Relaxed structures from a DFT study of a kink in the B step (close-packed, with a triangular microfacet) on the (111) surface of Al (Fm-3m); unreconstructed, from the vicinal (17 19 9) surface with kinks 12.8 Å apart and terraces 8.2 Å wide

They can include metastable forms, forms that only their symmetry keeps from distorting, and reference structures, such as a clean host or a free molecule. Many lattices were held, and may come from another functional.

A slab (116 Al atoms), relaxed in PBEsol:
116
Lattice="13.0175 0 0 1.5497 8.3799 0 0 0 29.1" pbc="T T F"
Al 10.328 4.015 6.094
Al 7.603 4.513 6.251
Al 4.834 5 6.376
Al 2.055 5.489 6.523
Al 12.273 5.908 6.607
Al 9.448 6.53 6.797
Al 6.677 7.03 6.938
Al 3.902 7.524 7.064
Al 14.124 8.013 7.184
Al 9.792 0.104 7.3
Al 6.976 0.663 7.468
Al 4.192 1.163 7.616
Al 1.401 1.658 7.748
Al 11.634 2.192 7.758
Al 8.82 2.664 8.012
Al 6.034 3.187 8.159
Al 3.248 3.683 8.302
Al 13.483 4.189 8.463
Al 10.674 4.761 8.719
Al 7.884 5.285 8.884
Al 5.103 5.788 9.017
Al 2.32 6.294 9.149
Al 12.553 6.804 9.268
Al 9.757 7.338 9.441
Al 6.965 7.851 9.596
Al 4.18 8.358 9.727
Al 12.86 0.499 9.846
Al 10.089 1.019 9.956
Al 7.282 1.539 10.141
Al 4.49 2.052 10.292
Al 1.703 2.554 10.437
Al 11.928 3.063 10.563
Al 9.131 3.586 10.734
Al 6.34 4.104 10.893
Al 3.549 4.617 11.033
Al 13.778 5.132 11.172
Al 10.997 5.668 11.358
Al 8.204 6.187 11.523
Al 5.412 6.701 11.67
Al 2.622 7.216 11.804
Al 12.855 7.732 11.933
Al 10.077 8.256 12.083
Al 5.735 0.394 12.243
Al 2.945 0.903 12.391
Al 13.177 1.416 12.53
Al 10.388 1.933 12.664
Al 7.599 2.451 12.83
Al 4.803 2.965 12.979
Al 2.009 3.484 13.125
Al 12.242 3.998 13.267
Al 9.455 4.512 13.433
Al 6.661 5.029 13.587
Al 3.866 5.545 13.741
Al 14.096 6.056 13.88
Al 11.309 6.578 14.033
Al 8.521 7.089 14.181
Al 5.735 7.607 14.333
Al 2.943 8.122 14.479
Al 11.625 0.258 14.621
Al 8.833 0.773 14.767
Al 6.046 1.291 14.919
Al 3.258 1.802 15.066
Al 0.471 2.324 15.22
Al 10.701 2.835 15.359
Al 7.906 3.351 15.513
Al 5.112 3.867 15.667
Al 2.325 4.382 15.833
Al 12.558 4.896 15.975
Al 9.764 5.415 16.121
Al 6.969 5.929 16.27
Al 4.179 6.447 16.436
Al 1.39 6.963 16.57
Al 11.622 7.477 16.709
Al 8.832 7.986 16.857
Al 4.491 0.124 17.017
Al 1.712 0.648 17.167
Al 11.946 1.164 17.296
Al 9.156 1.679 17.43
Al 6.363 2.193 17.577
Al 3.57 2.712 17.742
Al 0.789 3.248 17.928
Al 11.019 3.763 18.067
Al 8.228 4.276 18.207
Al 5.437 4.794 18.366
Al 2.639 5.317 18.537
Al 12.864 5.826 18.663
Al 10.077 6.328 18.808
Al 7.285 6.841 18.959
Al 4.478 7.361 19.144
Al 1.707 7.881 19.254
Al 10.387 0.022 19.373
Al 7.602 0.528 19.504
Al 4.811 1.042 19.659
Al 2.014 1.576 19.832
Al 12.247 2.086 19.951
Al 9.464 2.592 20.083
Al 6.683 3.095 20.216
Al 3.894 3.619 20.381
Al 1.084 4.191 20.637
Al 11.319 4.697 20.798
Al 8.533 5.193 20.941
Al 5.748 5.716 21.088
Al 2.933 6.188 21.342
Al 13.167 6.722 21.352
Al 10.375 7.216 21.484
Al 7.591 7.717 21.632
Al 4.775 8.276 21.8
Al 0.443 0.367 21.916
Al 10.666 0.855 22.036
Al 7.891 1.35 22.162
Al 5.12 1.85 22.303
Al 2.294 2.472 22.493
Al 12.512 2.891 22.577
Al 9.733 3.38 22.724
Al 6.964 3.867 22.849
Al 4.239 4.365 23.006

A slab (81 Al atoms), relaxed in PBEsol:
81
Lattice="13.0175 0 0 1.5497 8.3799 0 0 0 23.9" pbc="T T F"
Al 12.062 4.725 6.102
Al 9.322 5.213 6.264
Al 6.545 5.7 6.393
Al 3.764 6.197 6.536
Al 13.985 6.612 6.61
Al 11.163 7.215 6.822
Al 8.387 7.721 6.948
Al 5.609 8.217 7.065
Al 1.264 0.322 7.186
Al 11.504 0.796 7.297
Al 8.694 1.348 7.455
Al 5.907 1.858 7.607
Al 3.113 2.35 7.733
Al 13.344 2.877 7.756
Al 10.536 3.345 7.996
Al 7.745 3.864 8.148
Al 4.952 4.365 8.295
Al 2.168 4.876 8.458
Al 12.382 5.446 8.727
Al 9.591 5.961 8.894
Al 6.811 6.47 9.027
Al 4.024 6.975 9.159
Al 14.267 7.484 9.279
Al 11.474 8.02 9.458
Al 7.128 0.155 9.598
Al 4.337 0.662 9.729
Al 1.554 1.177 9.849
Al 11.807 1.699 9.964
Al 8.999 2.211 10.138
Al 6.205 2.726 10.284
Al 3.41 3.234 10.428
Al 13.644 3.732 10.576
Al 10.85 4.242 10.747
Al 8.05 4.758 10.901
Al 5.249 5.27 11.047
Al 2.459 5.792 11.197
Al 12.702 6.313 11.38
Al 9.91 6.824 11.541
Al 7.118 7.337 11.678
Al 4.319 7.852 11.816
Al 0 0 11.95
Al 10.248 0.528 12.084
Al 7.449 1.043 12.222
Al 4.657 1.556 12.359
Al 1.865 2.067 12.52
Al 12.108 2.588 12.703
Al 9.318 3.11 12.853
Al 6.517 3.622 12.999
Al 3.717 4.138 13.153
Al 0.923 4.647 13.324
Al 11.158 5.146 13.472
Al 8.362 5.654 13.616
Al 5.568 6.168 13.762
Al 2.76 6.68 13.936
Al 13.013 7.203 14.051
Al 10.23 7.718 14.171
Al 7.439 8.224 14.302
Al 3.093 0.36 14.442
Al 0.301 0.896 14.621
Al 10.543 1.405 14.741
Al 7.756 1.91 14.873
Al 4.976 2.418 15.006
Al 2.185 2.934 15.173
Al 12.399 3.504 15.442
Al 9.615 4.015 15.605
Al 6.822 4.516 15.752
Al 4.031 5.035 15.904
Al 1.223 5.503 16.144
Al 11.454 6.03 16.167
Al 8.661 6.522 16.293
Al 5.873 7.032 16.445
Al 3.063 7.584 16.603
Al 13.303 8.058 16.714
Al 8.958 0.163 16.835
Al 6.18 0.659 16.952
Al 3.404 1.164 17.078
Al 0.583 1.768 17.29
Al 10.804 2.183 17.364
Al 8.022 2.68 17.507
Al 5.245 3.166 17.636
Al 2.505 3.655 17.798
